Simulation summary

polar orthorhombic (Pca21) Hf0.5Zr0.5O2 with Si on 6.25% of the cation sites and Ce on 6.25% of the cation sites, stress-free, one quasi-random Hf14Zr14Si2Ce2O64 cell
functional: HSE06 on r²SCAN+rVV10 geometries
remark: not checked against measurements
calculated band gap (counting any defect levels): 4.09 eV

antipolar orthorhombic (Pbca) ZrO2 with La on 6.25% of the cation sites and H on 3.12% of the anion sites, stress-free, one quasi-random Zr30La2O62H2 cell
functional: HSE06 on r²SCAN+rVV10 geometries
remark: not checked against measurements
calculated band gap (counting any defect levels): 5.23 eV

Pca2₁ Hf0.75Zr0.25O2 with 12.5% Y on cation sites, compensated by vacancies on 3.12% of O sites, σ = 0, Hf21Zr7Y4O62 SQS (one configuration), lowest path found for P reversal of 32 f.u., no constraint on the path
functional: HSE06 on r²SCAN+rVV10 geometries
calculated band gap (at the transition state): 5.51 eV

tetragonal (P42/nmc) Hf0.5Zr0.5O2 with Ge on 6.25% of the cation sites and Ti on 6.25% of the cation sites, stress-free, one quasi-random Hf14Zr14Ge2Ti2O64 cell
functional: GGA-PBEsol
remark: not checked against measurements
calculated band gap (counting any defect levels): 3.08 eV